Computed values

compound, symmetry, case, method, result, experiment
GaN, -, -, "the study of doping limits (r²SCAN+rVV10, against HSE06's band edges)", p-type doping limit above the valence-band top 0.03 eV; n-type doping limit below the conduction-band bottom -1.21 eV, -
orthorhombic La11Ni4In9, Cmmm, -, r2SCAN, volume 27 Å³/atom, -
rhombohedral Sr2Rh3Sn, R-3m, -, r2SCAN, density 8.10 g/cm³; energy above competing phases -5 meV/atom; cohesive energy 4.34 eV/atom; states at Fermi level 0.55 per eV per atom, -
hexagonal Sc4SiN3(10-12) surface, P63/mmc, -, r2SCAN, work function 3.1 eV, -
tetragonal AgAl3As2Te2, P-4m2, face: (1 1 4), "r²SCAN+rVV10, with faces that a learned potential relaxed and DFT didn't", "formation energy of a 5 nm particle, from slabs that a learned potential relaxed and DFT didn't -0.329 eV per atom", -
triclinic Li5Ni3Mn2O10, P1, -, r²SCAN+U, largest atomic moment 2.66 μB; magnetisation 0.00 T; lead of parallel spins over the best other order -15 meV per magnetic atom, -
TiV2C2, R-3m, -, "r²SCAN, Reuss's bound at 300 K", Reuss bulk modulus at 300 K by r2SCAN 227.3 GPa, -
tetragonal Pt3Ge(112) surface, I4/mcm, -, r2SCAN, surface energy 1.5 J/m2, -
pyrochlore La2Hf2O7, -, -, DD-r²SCANH with spin-orbit coupling, calculated band gap 6.8 eV, "La2Hf2O7 (Fd-3m): band gap 5.6 eV (film, photoconductivity)"
orthorhombic LaTiBi3, Pbcm, -, r²SCAN+rVV10, magnetic moment 0.0 μB/atom, -
PbPr2I2, R-3m, -, r²SCAN+rVV10, formation energy -1.3 eV/atom, -
cubic ordered Hf0.5Zr0.5Os(100) surface, Fm-3m, -, r2SCAN, work function 3.4 eV, -
orthorhombic Sc2TiO5(023) surface, Cmc21, -, r2SCAN, surface energy 1.1 J/m2, -
Ge2Te3, P-3, -, r²SCAN+rVV10, density 4.91 g/cm³; energy above competing phases 30 meV/atom; cohesive energy 3.15 eV/atom, -
hexagonal Ti2CP(10-10) surface, P63/mmc, -, "BEEF-vdW, on RPBE's structures", adsorption energy of H by BEEF-vdW -0.26 eV; adsorption energy of OH by BEEF-vdW -0.50 eV; adsorption energy of H less that of OH by BEEF-vdW 0.24 eV, -
rhombohedral PbY4Ti3O14(11-20) surface, R-3m, -, r2SCAN, surface energy 1.3 J/m2, -